First-principles data

| Formula | Space group | System | measured | Functional | Remark | Result |
|---|---|---|---|---|---|---|
| V3Cu | Cmmm | - | - | RPA@r²SCAN | - | heat of formation 0.03 eV/atom |
| SrCr4Se8 | R-3m | no spin | - | r2SCAN | - | volume 23.2 Å³/atom |
| Ru2IrO6 | P-3m1 | +0.8% biaxial strain in the (0001) plane | - | r2SCAN | - | DOS within ~0.2 eV of E_F 0.332 states/eV per atom; elastic strain energy 1.752 meV per atom; mean biaxial stress (tension positive) 3.942 GPa |
| C12H11Cl3CoN6 | P-1 | 3 GPa | - | r²SCAN+D3(BJ) | - | lowest q = 0 optical phonon frequency ν_opt (minus sign if imaginary) 29.46 cm^-1 |
| LaLi2SSbTe3 | Pm | - | - | r²SCANh | - | calculated energy band gap 1.59 eV |
| F3In2 | C2/m | - | - | r2SCAN | - | volume 18.0 Å³/atom |
| C16H2Br2F10N4 | P-1 | - | - | HSE06+D3 | - | calculated energy band gap 2.95 eV |
| BiGeS | C2/m | - | - | HSE06 | doubtful: it includes the strain energy of another functional's geometry | heat of formation -0.13 eV/atom |
| B2CoGaO6 | R-3 | spins antiparallel between neighbouring (0001) planes | - | SOGGA11 | - | magnetic moment per atom 0.00 μB/atom |
| C8H24Al2N2 | P21/c | - | - | rVV10 | - | arithmetic mean of the Voigt and Reuss shear moduli 4.40 GPa; polycrystalline Young's modulus (Hill) 11.56 GPa; Hill-averaged Poisson ratio 0.314 |
| Co7Cu | Fm-3m | on the lattice of Pd7Cu | - | PBEsol+SOC | - | DOS within ~0.2 eV of E_F 1.659 states/eV per atom; largest single-site spin moment (m_max) 1.855 μB; maximum on-site orbital magnetic moment (absolute value) 0.126 μB |
| N2O5Zr4 | I4cm | (110) in-plane biaxial strain of -2% | - | r2SCAN | - | elastic strain energy 12.46 meV per atom; mean biaxial stress (tension positive) -8.536 GPa |
| Hf2S3 | C2/m | - | - | PBEsol | - | reflectance R at λ = 589 nm 34.64 %; real part of the complex refractive index at 589 nm 1.670; k at 589 nm 1.758; real part of the complex refractive index at 193 nm 2.456; k at 193 nm 1.842 |
| Ni3Cu5 | P4mm | -1% uniaxial strain along [110] | - | vdW-DF-cx | - | DOS within ~0.2 eV of E_F 0.910 states/eV per atom |
| K3AsP2 | C2/c | -0.8% uniaxial strain along [100] | - | PET-MAD-S 1.6 (machine-learned potential) | - | elastic strain energy 0.097 meV per atom; σ (uniaxial, tension positive) -0.118 GPa |
| Co3Fe3Mn | Fmm2 | - | - | HSE06 | - | magnetic moment per atom 2.59 μB/atom |
| PdNiGe2 | P21/m | -1.2% uniaxial strain along [001] | - | r2SCAN | - | a-axis lattice constant 5.560 Å; b-axis lattice constant 3.536 Å; unit-cell parameter c 5.978 Å; crystallographic density D_x 8.771 g/cm^3; average nearest-neighbor distance 2.390 Å; shortest Pd–X distance (X in the first shell) 2.496 Å |
| CsHfI3 | P63/mmc | - | - | PBEsol | - | DOS within ~0.2 eV of E_F 0.558 states/eV per atom |
| La3Pd2 | I4/mmm | cell parameters taken from La3Cu2 | - | PBEsol | - | DOS within ~0.2 eV of E_F 1.076 states/eV per atom |
| Kr | R-3m | at 8 GPa | Kr (solid) at ambient pressure: band gap = 11.6 eV (between occupied and unoccupied single-particle bands) | RS-DDH+SOC | - | calculated energy band gap 10.82 eV |
| Ga2HgSe2Te2 | P1 | - | - | SevenNet-l3i5 (machine-learned potential) | - | compression modulus 27 GPa |
| Ge2HfO8Si | Pmmn | - | - | r2SCAN | - | heat of formation -2.52 eV/atom |
| Cu3Pb3Se5Te | P3m1 | cell parameters taken from Sn3Pb3Se5Te | - | HSE06 | - | DOS within ~0.4 eV of E_F 0.475 states/eV per atom |
| RuO4 | C2/c | +2% biaxial strain in the (001) plane | - | HSE06+D3 | - | volume 16.9 Å³/atom |